With HSEsol, we obtain for the cesium cadmium mercury bromide Cs4CdHgBr2 (Amm2, No. 38) a calculated band-gap energy of 0.00 eV. With PBEsol, we obtain for LaSeF (P-6m2, No. 187) a single-crystal elastic constant C13 of 36.61 GPa, a single-crystal elastic constant C33 of 141.6 GPa, a single-crystal elastic constant C44 of 39.32 GPa, a Voigt-Reuss-Hill Poisson ratio ν_VRH of 0.285, a v_L (polycrystal) of 4.816 km/s and a polycrystalline transverse sound velocity of 2.639 km/s. Calculations on Ag2PAsO6 (P-1) with TASK yield a calculated direct band gap of 2.055 eV. With N12, we obtain for Tl2InH3F6 (C2/m) a CBM effective mass of 0.63 mₑ. Calculations on the vanadium cobalt silicide V2CoSi2 (Immm, No. 71) with PBEsol yield an enthalpy of formation of -0.54 eV per atom. With WC, we obtain for YRu2GeSi (I4mm) (+3% biaxial strain in the (001) plane, other dimensions held) a calculated band-gap energy of 0.00 eV. Calculations on NbSi5C6 (P3m1) with PET-OMat-S (machine-learned potential) yield a VRH shear modulus G of 116.7 GPa, a Hill-averaged Young's modulus of 293.0 GPa, a single-crystal elastic constant C11 of 412.3 GPa, a single-crystal elastic constant C12 of 97.75 GPa, a single-crystal elastic constant C13 of 79.92 GPa and a single-crystal elastic constant C33 of 457.1 GPa. With M05-2X, we obtain for the copper silver chloride CuAgCl2 (P-4m2, No. 115) a calculated band-gap energy of 5.13 eV. Calculations on omega-Nb (P6/mmm, No. 191) with HSE03 yield a density of electronic states g(E) within roughly 0.2 eV on either side of the Fermi level of 0.914 states/eV per atom and a Fermi-surface average of v_F of 4.715 10⁵ m/s. With optB88-vdW+U, we obtain for BaFeCoP2 (I-4m2) a volume of 17.8 Å³/atom. Calculations on Sb6O8S (R-3, No. 148) with PBEsol yield a crystal density of 5.820 g/cc, an average nearest-neighbour interatomic distance of 2.087 Å, a cell length a of 6.684 Å, a c-axis length of 19.70 Å and an average nearest-neighbor distance around Sb (CN = 5) of 2.295 Å. With SCAN, we obtain for the platinum silicide PtSi (C2/m, No. 12) a density of electronic states g(E) within roughly 0.2 eV on either side of the Fermi level of 0.282 states/eV per atom and a Fermi-surface average of v_F of 11.02 10⁵ m/s. With PBEsol, we obtain for the cadmium hafnium fluoride CdHfF6 (Fm-3m, No. 225) (at 16 GPa) a softest optical mode frequency at q = 0 (negative if unstable) of -148.5 cm⁻¹, a mean electronic dielectric constant ε_∞ of 2.182, a directionally averaged long-wavelength refractive index of 1.477 and a birefringence (n_e − n_o) of 0.000. With r²SCAN0, we obtain for In3NaSb2Te2 (P-4m2, No. 115) a calculated direct band gap of 1.645 eV. With WC, we obtain for the lanthanum yttrium palladium oxide LaYPd2O5 (Pm, No. 6) (remark: doubtful: it includes the strain energy of another functional's geometry) an enthalpy of mixing ΔH_mix from the P42/m end members La2Pd2O5 and Y2Pd2O5 of 8.381 meV/atom. Calculations on AuCuSb2 (Amm2) with PBEsol yield an enthalpy of formation of 0.03 eV per atom.